DFT results

compound, symmetry, case, functional, remark, result
4H-SiC (P63mc) with N on 2.78% of the Si sites (1.3×10²¹ cm⁻³), -, "periodic array of neutral dopants, site beside 4 C (quasi-cubic), at the undoped r2SCAN lattice, site symmetry m, no spin-orbit coupling", LAK on r2SCAN geometries, "not checked against measurements; another form is close in energy, and other methods may prefer it; the valence band edge is ill-defined", calculated majority-spin in-gap impurity band centroid above the valence band edge 1.05 eV; calculated energy of the in-gap impurity band bottom in the majority-spin channel with respect to the valence band edge 0.76 eV; calculated energy above E_v of the top of the majority-spin impurity band in the band gap 1.25 eV; fractional occupancy f of the majority-spin impurity band within the gap 100 %; degree of localisation on N of the majority-spin impurity band in the gap 35 %; total projected weight on N's neighbors of the in-gap impurity states in the majority spin channel 33 %
hydrogen-passivated Si(100)-2×1 surface with a single H on every dimer atom, -, "surface Si atom (bonded to 3 Si, and to N of the adsorbate; level with the adsorbate-free surface's top heavy atom) beside the adsorbed product of the step Si-H* + Hf(NEtMe)4 → Si-NEtMe* + HfH(NEtMe)3, areal coverage of 0.85 per square nanometer", r2SCAN ΔSCF on r2SCAN+rVV10 geometries, the product may have lower forms, silicon 2p3/2 ionisation energy referred to the adsorbate-free surface's vacuum level after calibration against a single measured line 104.38 eV; Si 2p3/2 chemical shift referenced to the substrate's own Si 2p3/2 line 0.53 eV; initial-state Si 2p3/2 chemical shift referenced to the substrate signal 0.23 eV; Si 2p3/2 core-level shift from the substrate line (final-state part only) 0.30 eV
CH₂CCHCH* → CHCHCCH* + H* on Ru(10-15), -, -, optB88-vdW//rev-vdW-DF2, not checked against measurements, reaction energy with each species adsorbed separately -0.19 eV
the reaction 2 Ir(EtCp)(cod)(g) + 9 Al(N(CH3)2)3(g) → Ir2Al9(s) + 27 CH3NCH2(g) + 15 C2H4(g) + 9/2 H2(g), -, "cod: 1,5-cyclooctadiene", CCSD(T) with measured sublimation enthalpies and rev-vdW-DF2's formation energy of the solid, -, ΔH_298K for the reaction 36.30 eV
wurtzite AlN with In on 8.33% of the cation sites, -, "(0001) film at -2% biaxial strain, one quasi-random Al44In4N48 cell", PBEsol, not checked against measurements, "ε_11^S (static, ⊥ c) 8.28; κ_33 (static, fixed strain) 9.72"
Al(CH₃CH(CH₂)CH₃)3F adsorbed on the Al/Rh-terminated RhAl(110) surface, -, -, rev-vdW-DF2, this method missed its lab check, formation energy w.r.t. Al(s) + CH₄(g) + HF(g) + H₂(g) 4.66 eV
hydroxylated m-ZrO₂(-111) surface (4.5 bridging OH/nm²), -, "reaction [C4H8O]H* + HfCl4 → [C4H8O]HfCl3* + HCl at a full inhibitor layer of butanal (bound by butanal + H* → C4H9O*; 3.0 per nm²), 1.33 nm² periodic slab model", rev-vdW-DF2//r2SCAN+rVV10, not checked against measurements; the separated products may be too high, ΔE_r for non-interacting reactants going to non-interacting products -1.09 eV
gas-phase reaction Al(CH3)3 + cyclo[NHSiH2NHSiH2] → Al(cyclo[NSiH2NHSiH2])(CH3)2 + CH4, -, second reactant: a molecular model of a silazane ring of two Si; surface modeled: silicon nitride, ωB97X-D3(BJ), a structure keeps a stray imaginary mode, reacting H-N bond distance in reactant 2 1.00 Å; Mayer bond order (MBO) of the reactive H–N bond in the second reactant 0.96
SiH₃OCH₃ on the Si-terminated (10-12) surface of TaSi₂, -, -, detailed balance with unit sticking on rev-vdW-DF2, this method missed its lab check on binding energies, log10 of the desorption rate constant in s⁻¹ at 200 °C 5.1; log10 of the desorption rate constant in s⁻¹ at 300 °C 7.2; log10 of the desorption rate constant in s⁻¹ at 400 °C 8.6
O vacancy with added H near the amorphous Al₂O₃/amorphous InGa₃Zn₂O₈ interface, -, distance from interface 1 into the amorphous InGa₃Zn₂O₈: 2.6 Å, HSE06, one site in one model; includes a wider rearrangement of the stack; a lower structure may be missing; the passivant doesn't stay bonded at the defect; not checked against measurements, "H dissociation energy to interstitial H 5.5 Å into a-InGa₃Zn₂O₈, E_F at the VBM of a-InGa₃Zn₂O₈ -0.42 eV; binding energy (positive if bound) relative to interstitial H 5.5 Å into the amorphous InGa₃Zn₂O₈, Fermi level at mid-gap of amorphous InGa₃Zn₂O₈ -0.42 eV"
single Al adatom at a B-type step on Al(111) with In in every other edge site, -, -, transition-state theory on RPBE with r2SCAN+rVV10's prefactor, "the same calculation in r2SCAN+rVV10 missed its lab check on barriers; the adatom is metastable, as it's lower once it enters or rearranges the surface; the added element's arrangement is assumed; the prefactor is assumed, and may be tenfold off", exchange rate per path for step descent at 25 °C 3.6e+10 s⁻¹; exchange rate per path for step descent at 100 °C 8.5e+10 s⁻¹
bare Cu(111), -, "reaction Ru(tmm)(CO)3 → Ru(CO)3* + tmm* (Ru(tmm)(CO)3 = tricarbonyl(trimethylenemethane)ruthenium) at a full inhibitor layer of hexanethiol (bound by HexSH → C6H13S* + ½ H2; 6.1 per nm²), 1.48 nm² cell, gas at 10 Pa", transition-state theory on optB88-vdW//r2SCAN+rVV10, "not checked against measurements; from a constrained structure, not a true saddle; the inhibitors move aside, over an unknown barrier; with estimated vibrations", "Arrhenius E_a of the reaction from the adsorbed state at 250 °C 8.12 eV; log10 of the first-order rate constant for reaction of the adsorbed species, in s⁻¹, at 250 °C -64.9; log10 of the reaction probability at 250 °C -80.0"
amorphous In-Ga-Zn oxide (In:Ga:Zn = 1:4:1), -, "Ga atom (bonded to 4 O; 2.77 Å from the defect) at interstitial H (charge +1; as a hydroxyl; nearest metals Ga at 2.4 Å, Ga at 2.6 Å, In at 2.6 Å, Ga at 2.8 Å and Ga at 2.9 Å)", r²SCAN, "not checked against measurements; a learned potential made the glass; includes a lasting rearrangement of the glass; without the cell's charged background, about 0.2 eV higher per unit of positive charge; with the core hole its sign may differ", "initial-state Ga 1s binding energy relative to the average for gallium in the defect-free film 0.66 eV; Ga 1s binding energy shift in the initial-state approximation, relative to the same atom without the defect 0.15 eV"
atomistic model 3 of SiO₂ on the (001) surface of silicon, -, Si atom (bonded to 2 O at 1.64 to 1.65 Å and 2 Si at 2.32 to 2.35 Å; 0.6 Å from the defect's centre; 0.9 Å into the Si from the interface) at a regular Si-Si bond with added F (charge 0; spin moment 1 μB; 0.5 Å into the Si from the interface) in a stack, PBEsol ΔSCF on HSE06 geometries, "atoms' shifts narrowly missed their lab check; one small model of the interface; the passivant doesn't stay bonded at the defect; the named bond stays whole, and another breaks; the frozen core made Si's shifts 12% too large in test molecules", Si 2p initial-state shift referenced to the same atom without the defect 0.14 eV; core-hole screening contribution to the Si 2p shift with respect to the same atom in the absence of the defect -0.03 eV
formation of surface-bound ethylcyclopentadienyl and SiCl from adsorbed cyclo[C(CH₂CH₃)(SiCl)CHCHCHCH] on the Si termination of CoSi₂(111), -, -, RPBE//rev-vdW-DF2, not checked against measurements, reaction energy with each species adsorbed separately -0.53 eV
aluminum-doped silicon (Fd-3m) with a substitutional dopant concentration of 3.9×10²⁰ cm⁻³ (0.781 at.%), -, "periodically repeated neutral dopants, lattice constants fixed at the undoped r2SCAN values, no SOC", r²SCAN, the same calculation in HSE06 missed its lab check, calculated band-gap change ΔE_g for jellium hole doping of the pure host to the same carrier concentration 0.008 eV; optical effective mass m*_opt of the dopant-free host with as many holes and a uniform neutralizing background 0.344 mₑ; bare plasma frequency ω_p of the pristine host at equal hole density in a uniform neutralising background 1.25 eV
bare W(110), -, "tetraisopropoxohafnium adsorbed on a full inhibitor layer of acetylacetone (enol) (bound by Hacac → C5H7O2* + ½ H2; 2.7 per nm²), less one molecule per cell,, 1.48 nm² cell", rev-vdW-DF2//r2SCAN+rVV10, not checked against measurements, ΔE_ads for the molecularly adsorbed state (negative = stable) -0.94 eV
Ni2Si, Pnma, "randomly placed Ni vacancies, 3.1 per 100 lattice sites, or 5% of the Ni sites", PBEsol, -, typical nearest-neighbour Si–Si separation 3.08 Å; typical interatomic distance from silicon to the closest nickel atom 2.28 Å; typical nearest-neighbour Ni–Ni separation 2.51 Å
4H-SiC, P63mc, "interstitial N, net spin 0 μB at charge +1 and 1 μB at charge 0", DD-r2SCAN, "such barriers missed their lab check, and real ones can be far lower", "Marcus activation energy for electron capture by the defect in charge state +1 2.24 eV; E_b,p (classical, CC diagram, q = 0 before capture) 0.21 eV; non-radiative hole-capture barrier by Marcus theory, starting from charge state 0 0.15 eV"
gas-phase dissociative ionization e⁻ + InMe2(OAc) → InMe(OAc)⁺ + CH3 + 2 e⁻, -, -, r2SCAN-D4//ωB97X-D3(BJ), not checked against measurements, thermochemical onset at 0 K 9.06 eV
InGaZnO₄ quenched into the amorphous state at 270 K ps⁻¹, -, "O atom (bonded to 2 In and 1 Zn; to 3 In and 1 Zn without the defect; 2.70 Å from the defect) at an O vacancy holding one H (charge -1; as H on metal; the missing O was bonded to 2 In, 1 Ga and 1 Zn; nearest metals Zn at 1.8 Å, In at 1.8 Å, Ga at 1.9 Å, In at 2.7 Å and Ga at 3.3 Å)", r²SCAN, "not checked against measurements; a learned potential made the glass; it may ionize in a larger cell; metals trap two of the electrons, and in HSE06 such forms are almost never as stable as charge +1; includes a lasting rearrangement of the glass; without the cell's charged background, about 0.2 eV higher per unit of positive charge; with the core hole its sign may differ", "initial-state O 1s binding energy relative to the average for oxygen in the defect-free film -0.67 eV; O 1s binding energy shift in the initial-state approximation, relative to the same atom without the defect -0.39 eV"
"Mo (110), bare", -, "reaction [C5H7O2]* + Mo(C6H6)2 → [C5H7O2]Mo(C6H6)* + C6H6 at a full inhibitor layer of acetylacetone (enol) (bound by Hacac → C5H7O2* + ½ H2; 3.3 per nm²), 1.54 nm² periodic slab model", rev-vdW-DF2//r2SCAN+rVV10, "not checked against measurements; a structure isn't fully relaxed; from a constrained structure, not a true saddle; the true top may be higher", transition-state energy relative to the separated reactants 1.19 eV
Nb, Im-3m, "free-standing 0.67 nm thick (111) film, 7 atomic layers", PBEsol + non-self-consistent spin-orbit coupling on rescaled r2SCAN geometries, functionals differ widely on its moments, Fermi-level DOS per atom 1.07 states/(eV atom)
gaseous TiCl3(OEt)⁻, -, "doublet, anion of: trichloro(ethoxo)titanium", ωB97X-D3(BJ), -, zero-point energy E_ZP 2.009 eV
a single Ag adatom on bare TiN(100), -, -, transition-state theory on r2SCAN+rVV10, "this method missed its lab check on barriers; the program warned about an electronic state; only a scale, as the barrier is under 3 kT", jump rate per path along the easiest diffusion direction at 25 °C 3.3e+11 s⁻¹; jump rate per path along the easiest diffusion direction at 100 °C 4.4e+11 s⁻¹; jump rate per path along the easiest diffusion direction at 250 °C 6.2e+11 s⁻¹; jump rate per path along the easiest diffusion direction at 400 °C 7.4e+11 s⁻¹
dissociative attachment process e + CHF₂Cl → Cl⁻ + CHF₂ in the gas phase, -, -, PBE0-D3(BJ)//ωB97X-D3(BJ), not checked against measurements, thermochemical onset at 0 K 0.09 eV
Ta, "Im-3m, cubic", "interstitial C (Cᵢ), P_CH₄ = P_H₂ = 1 bar, solid solution only, compounds not considered", PBEsol on rescaled r2SCAN geometries, "the same calculation in r2SCAN missed its lab check on heats of solution; beyond the dilute limit, so only a formal value", log10 of the equilibrium concentration of dissolved C in atoms per host atom at 100 °C 5.5; log10 of the equilibrium concentration of dissolved C in atoms per host atom at 400 °C 5.5; log10 of the equilibrium concentration of dissolved C in atoms per host atom at 800 °C 5.8
gas-phase dissociative electron attachment e⁻ + CoCp(CO)(PH3) → Co(CO)(PH3) + Cp⁻, -, -, r2SCAN-D4//ωB97X-D3(BJ), not checked against measurements, thermochemical onset at 0 K 1.94 eV
low-density non-crystalline SiO₂, -, "one CO molecule, in the ring of 9 Si and 9 O forming one cell's limiting constriction, whose centre lies 2.88 Å from the nearest atom of the undistorted network, shortest contact 2.85 Å for C···O", r2SCAN+rVV10, the glass is a bond-switching model, "site-to-site jump distance across the barrier 5.0 Å; maximum net displacement of a glass atom in the jump over the barrier 0.1 Å; diffusion barrier of that individual hop from its less stable site, with coarser settings 0.07 eV; E_m of that single hop from its lower-energy site (coarser settings) 0.12 eV"
gas-phase dissociative electron attachment e⁻ + Rh(NMe2) → Rh⁻ + NMe2, -, -, B2GP-PLYP-D3(BJ)//ωB97X-D3(BJ), not checked against measurements; an atom's spin-orbit lowering may be too small, thermochemical onset at 0 K 1.23 eV
Mo₂Hf, "P6₃/mmc, hexagonal", cell and coordinates from the r²SCAN meta-GGA, HSE06 + Boltzmann transport with a constant mean free path, not checked against measurements, "transverse Lorentz-force magnetoresistance Δρ/ρ (mean over three axes, B × MFP = 100 T nm) 2.3 %; transverse Lorentz-force magnetoresistance Δρ/ρ (mean over three axes, B × MFP = 1000 T nm) 46 %; orbital Δρ/ρ (B ∥ I, three-axis average, Bℓ = 100 T nm) 0.65 %; orbital Δρ/ρ (B ∥ I, three-axis average, Bℓ = 1000 T nm) 7.0 %"
a-Ga₂O₃, -, "O atom (neighbours Ga at 1.93 Å (which has 6 O), Ga at 1.95 Å (5 O), Ga at 1.96 Å (5 O), Ga at 2.04 Å (4 O); 4.39 Å from the defect) at an O vacancy holding one H (charge 0; as H on metal; the missing O was bonded to 3 Ga; nearest metals Ga at 1.8 Å, Ga at 2.0 Å, Ga at 2.6 Å, Ga at 2.7 Å and Ga at 3.0 Å)", r²SCAN, a learned potential made the glass; it may ionize in a larger cell; this form is never the stable one in HSE06, s-projected atomic spin population (PAW sphere) 0.008 electrons; p-orbital spin population in the atom's PAW sphere 0.032 electrons